[r2SCAN] La₂Pt₃Si₄Ta (P-4m2): ratio of absorption cross-section to particle volume for a small sphere suspended in water at wavelengths of 400 to 700 nm = 15 μm²/μm³, ratio of absorption cross-section to particle volume for a small sphere suspended in water at wavelengths of 700 to 1350 nm = 4.8 μm²/μm³